a vacuum-separated HfO2 (101) slab containing 16 cation planes and constructed from the non-centrosymmetric orthorhombic structure (space group Pca2_1) (without surface passivation, polar axis along [001], surfaces designated by the film's polarization as cut) was studied in r²SCAN+rVV10 (remark: not checked against measurements; the film left that phase as it relaxed, and what it became depends on the search; the phase may yet survive in DFT; a lower form may have been missed), where its effective coordination number in cation layer 13, counted from the positively polarized surface equals 6.8, its effective coordination number in cation layer 14, counted from the positively polarized surface equals 6.9, its effective coordination number in cation layer 15, counted from the positively polarized surface equals 6.7 and its effective coordination number in cation layer 16, counted from the positively polarized surface equals 5.3.